Calculated properties

a mean-field microkinetic model on rev-vdW-DF2 (worse than guessing on published processes) run on TiN film grown by thermal ALD from successive TiI4, NH3 and H2 exposures, in that order, on N/Ti-terminated TiN(100), doses: 10 Pa for 2 s then 100 Pa for 10 s then 100 Pa for 10 s, with 5 s purges (remark: this model missed its lab check; the model lacks some of a nitride's states, so a lack of growth may be false; whether it grows is reversed if a metal atom can join or leave the film with one halogen; no growth of TiN; that may be false, as this functional puts deposition too far uphill) finished: net N atom uptake per ALD cycle at 100 °C = 0.00 atoms/nm², net Ti atom uptake per ALD cycle at 100 °C = 0.00 atoms/nm², net N atom uptake per ALD cycle at 200 °C = 0.00 atoms/nm², net Ti atom uptake per ALD cycle at 200 °C = 0.00 atoms/nm², net N atom uptake per ALD cycle at 300 °C = 0.00 atoms/nm², net Ti atom uptake per ALD cycle at 300 °C = 0.00 atoms/nm²
a mean-field microkinetic model on optB88-vdW//rev-vdW-DF2 (worse than guessing on published processes) run on thermal ALD of TaN on N-terminated ε-TaN(10-11) from TaI5, then (CH3)2NNH2, doses: 10 Pa for 2 s then 100 Pa for 10 s, with 5 s purges (remark: this model missed its lab check; the model lacks some of a nitride's states, so a lack of growth may be false; no growth of TaN, with solid C favoured; that may be false, as this functional puts deposition too far uphill) finished: net N atom uptake per ALD cycle at 300 °C = -0.0051 atoms/nm², net Ta atom uptake per ALD cycle at 300 °C = 0.00 atoms/nm², net N atom uptake per ALD cycle at 400 °C = 0.00 atoms/nm², net Ta atom uptake per ALD cycle at 400 °C = 0.00 atoms/nm²